Crystal; Space group; Case; Method; Remark; Result
ZnMgO2; Pmc21; indium substituting for magnesium (InMg), an ordered alloy; DFT (r2SCAN); -; "In–O nearest-neighbour bond length for charge +1 2.05 Å; off-center distance of the In dopant, charge state +1 0.03 Å"
the reaction HCOOH* → CHOH* + O* on Mo(321) precovered with 9.0 CO per nm²; -; 1.11 nm² cell; r2SCAN+rVV10//rev-vdW-DF2; "not checked against measurements; the surface itself rearranges; the layer rearranges into a higher form than its reference, and a lower one may exist; the layer has a lower arrangement that the search missed; the search may have missed a lower arrangement of the layer"; energy of reaction with all species adsorbed separately -0.82 eV
HF-dosed α-cristobalite SiO2(101) (0.6 nm⁻² HF on a surface with 4.9 nm⁻² F); -; recoil ejection of SiF(OH) from the surface, kick along the outward normal to the group SiF(OH) as a whole, which has 2 Si-O bonds to the surface and whose Si lies 1.47 Å below the highest atom, 1.63 nm² cell at 0 K; PBEsol on r2SCAN geometries; not checked against measurements; unrelaxed removal energy of neutral SiF(OH) (all atoms fixed) 10.65 eV
clean RuO2(110) surface; -; ordered monolayer of the thiol C4H10S (R-SH → RS* + H*, R = butyl, H* on a surface anion), 2.55 molecules per nm², 1 per cell; r2SCAN+rVV10 on rev-vdW-DF2 geometries; "not checked against measurements; r2SCAN+rVV10's magnetism here may be an artefact"; bare-surface work function Φ_0 5.60 eV
wurtzite AlN; P63mc; Mg on Al's site next to Zn on Al's site, charge 0, spin 1, about Cs symmetry, nucleus: Al with 4 N at 1.84 to 1.92 Å, 3.84 Å from the atom with the most spin, mean of 2 alike; hybrid DFT (HSE06); -; "²⁷Al quadrupolar coupling constant 5.67 MHz; asymmetry parameter η 0.42; N↑ − N↓ in the atom's Voronoi cell -0.002 electrons; s-orbital spin population in the atom's PAW sphere -0.003 electrons; spin-up minus spin-down p occupation in the atom's PAW sphere -0.004 electrons; integrated d spin density inside the atomic PAW sphere 0.004 electrons"
non-crystalline HfO2 carrying 6.7 OH per nm² of surface; -; "N atom (in C6H19AlN3; bonded to H, 2 C and Al; donating an H bond to O) of reacted Al(NMe2)3 (turned into C6H19AlN3 (with H from the slab, on Hf and O)), coverage 0.84 per nm²"; r2SCAN on r2SCAN+rVV10 geometries; "one small patch, and a learned potential made the glass; other products may be lower"; "Bader charge on N in the ground state -1.37 e; q_Bader(N) with the core hole (hole charge included) -1.29 e; change in adsorbate Bader electron population from the ground state to the core-hole state (overestimates electron transfer) 0.13"
breaking of the silicon-silicon bond in Si(SiH3)(OH)2-SiH3 (a molecular model of silicon) by the OH⁻ ion in water; -; no further explicit waters, etchant at 1 mol/L, associative path; B3LYP-D4/C-PCM; "this method missed its lab check; with so few waters the barrier may be far off"; G(top) − G(bottom) at 25 °C for the two points that set the ωB97M-V barrier 66.6 kJ/mol
excess Ir atom in non-crystalline GeO2; -; charge -1, Fermi level at mid-gap, mean over cells' lowest sites; DFT (r2SCAN); "not checked against measurements; a learned potential made the glass"; "formation energy in the Ir-rich limit (bulk Ir reference) 3.67 eV; insertion energy relative to an isolated Ir atom -3.43 eV"
zinc-blende ZnS; F-43m; cobalt substituting for zinc (CoZn), net spin 3 μB at charge 0 and 2 μB at charge -1; HISS; such values missed their lab check; "Franck–Condon relaxation energy in charge state 0 after a vertical transition from charge state -1 0.28 eV; dimensionless Huang–Rhys coupling constant S for the defect relaxing in charge state 0 from its charge -1 geometry 11; effective phonon energy ħΩ in charge state 0, along the 0/-1 configuration coordinate 21 meV; Franck–Condon relaxation energy in charge state -1 after a vertical transition from charge state 0 0.27 eV; dimensionless Huang–Rhys coupling constant S for the defect relaxing in charge state -1 from its charge 0 geometry 11; effective phonon energy ħΩ in charge state -1, along the 0/-1 configuration coordinate 21 meV"
reaction Co(tmeda)Cl2* → Co(tmeda)Cl* + Cl* on Co/Si-terminated CoSi(100) precovered with 10.2 H per nm²; -; 1.56 nm² cell, tmeda: tetramethylethylenediamine; harmonic transition-state theory on RPBE//rev-vdW-DF2; may be too fast, as any rise to the separated fragments isn't counted; decadic logarithm of the reactive sticking coefficient at 300 °C in the absence of blocking by the layer -21.8
non-crystalline In-Zn oxide of metal composition In:Zn = 5:1; -; "In atom (bonded to 5 O; to 6 O without the defect; 2.21 Å from the defect) at an O vacancy (charge 0; the missing O was bonded to 2 In and 2 Zn; nearest metals In at 1.6 Å, Zn at 1.9 Å, In at 2.2 Å, Zn at 2.7 Å and In at 3.8 Å)"; LAK on r2SCAN geometries; "such values missed their lab check, which had only other elements; a learned potential made the glass; it may ionize in a larger cell; the sign means little, as η is near 1"; nuclear quadrupole interaction constant C_Q(¹¹⁵In) -214 MHz
monoclinic zirconium dioxide; P21/c; germanium-hafnium pair (GeZr–HfZr), charge +1, spin 1/2, about C1 symmetry, nucleus: O with 1 Hf at 2.13 Å and 2 Zr at 2.21 to 2.22 Å, with the most spin; r2SCAN on HSE06 geometries; in a test radical the isotropic part was over 25% off the all-electron value; "isotropic hyperfine interaction with the oxygen-17 nucleus -87.9 MHz; anisotropic ¹⁷O hyperfine coupling constant b (A∥ = a + 2b) -107 MHz"
adlayer of cod on Al/Cu-terminated θ-CuAl2(101); -; 1.88 nm² cell, cod: 1,5-cyclooctadiene; optB88-vdW//rev-vdW-DF2; "not checked against measurements; a forced packing, past saturation"; average adsorption energy per adsorbate at a coverage of 4.3 nm⁻² (negative if bound) -0.08 eV
the reactant complex of the gas-phase abstraction PtCl2(CO)2 + GeH3 → PtCl(CO)2 + GeH3Cl; -; doublet; r2SCAN-D4//ωB97X-D3(BJ); "not checked against measurements; strong spin-orbit coupling is left out"; enthalpy change from the free reactants at 298 K -34.0 kJ/mol
amorphous mixed oxide of indium, gallium and zinc in the atomic proportions 3:2:1; -; "In atom (bonded to 6 O; 3.60 Å from the defect) at an O vacancy holding one H (charge -1; as H on metal; the missing O was bonded to 2 In and 2 Ga; nearest metals Ga at 1.7 Å, Ga at 1.9 Å, In at 2.9 Å, In at 3.4 Å and In at 3.4 Å)"; HSE06 on r2SCAN geometries; "such values missed their lab check, which had only other elements; a learned potential made the glass; it may ionize in a larger cell; metals trap two of the electrons, and in HSE06 such forms are almost never as stable as charge +1; includes a lasting rearrangement of the glass"; nuclear quadrupole interaction constant C_Q(¹¹⁵In) -371 MHz
the reactant complex of the gas-phase silylation MoI4 + Si2H6 → Mo(SiH3)I3 + SiH3I; -; triplet; r2SCAN-D4//ωB97X-D3(BJ); not checked against measurements; enthalpy change from the free reactants at 298 K -3.9 kJ/mol
O interstitial in 3:1:1 (In:Ga:Zn) amorphous In-Ga-Zn oxide; -; at a site where it rests at charge 0 as a peroxide ion, with O bonded to In at 2.23 Å, In at 2.26 Å, and O bonded to In at 2.08 Å, Ga at 2.14 Å; HISS; "a learned potential made the glass; not checked against measurements, and a related check on crystals missed; a single hole may be bound too weakly; one site in one model; includes a lasting rearrangement of the glass"; correlation energy U including structural relaxation -1.31 eV
aqueous-phase reaction of two molecules of HF with the low-k SiCOH model cluster Si(CH3)(OH)2–OSi(OH)3 that breaks the Si–O bond; -; 3 further explicit waters, etchant at 1 mol/L, its parts already together, associative path; ωB97M-V/SMD//B3LYP-D4; this method missed its lab check; "ΔG(separated reactants → reactant complex) at 25 °C 18.3 kJ/mol; activation free energy from the separated reactants to the first transition state (Si–F bond formation) at 25 °C 66.7 kJ/mol; relative Gibbs energy of the intermediate adduct (25 °C, separated reactants taken as zero) 60.0 kJ/mol; Gibbs free energy of the product complex relative to the separated reactants at 25 °C 8.5 kJ/mol"
oxygen vacancy near the a-La2O3/a-SiO2 interface; -; 2.4 Å into the amorphous La2O3 from interface 1, at a site bonded to 3 La; HISS; "one site in one model; the same calculation in HSE06 missed its lab check"; effective correlation energy U for defect charge q = 0 0.47 eV
gaseous Cr(CO)4(N2); -; name: tetracarbonyl(dinitrogen)chromium; ωB97X-D3(BJ); -; "shortest center-to-ligand Cr-C distance 1.837 Å; maximum Cr–C distance (central atom to ligand) 1.913 Å; centre-to-ligand Cr–N distance 2.016 Å; min ∠C-Cr-C 88 °; θ_max(C–Cr–C) 175 °; smallest angle subtended at chromium by its carbon and nitrogen neighbours 92 °"
inverse spinel zinc orthostannate; P4122; indium substituting for tin (InSn), with the pure elements as reservoirs; r2SCAN with HSE06 band edges; not checked against measurements; "formation energy (E_F = E_g/2) 1.66 eV; stable charge state q at midgap E_F -1 e"
wurtzite zinc oxide; -; osmium substituting for zinc (OsZn), charge +3, spin 1/2, about Cs symmetry, nucleus: O with 1 Os at 2.02 Å and 3 Zn at 2.06 to 2.08 Å, 2.02 Å from the atom with the most spin; PBEsol on HSE06 geometries; -; "isotropic hyperfine interaction with the oxygen-17 nucleus -2.37 MHz; anisotropic ¹⁷O hyperfine coupling constant b (A∥ = a + 2b) -9.51 MHz; ¹⁷O C_Q -3.32 MHz; N↑ − N↓ in the atom's Voronoi cell 0.063 electrons"
bare, unpassivated (101) surface of the anatase polymorph of TiO2; -; "surface O atom (bonded to 3 Ti, and to Ta of the adsorbate; 0.5 Å below the adsorbate-free surface's top heavy atom) beside the adsorbed product of the step Ta(NMe2)5 → Ta(NMe2)4* + NMe2*, coverage 0.86 per nm²"; r2SCAN on r2SCAN+rVV10 geometries; the product may have lower forms; "Bader charge on O in the ground state -1.25 e; q_Bader(O) with the core hole (hole charge included) -0.80 e"
atomic I adsorbed on Ni/Si-terminated NiSi(111) precovered with 13.0 O per nm²; -; 1.16 nm² cell; r2SCAN+rVV10//rev-vdW-DF2; "the same calculation in rev-vdW-DF2 missed its lab check on clean surfaces; the surface itself rearranges; the layer rearranges into a lower form than its reference; may include a further rebuilding of the surface"; "E_ads (negative if bound) -1.65 eV; ΔΔE_ads vs. clean surface (positive = weaker binding) 1.26 eV"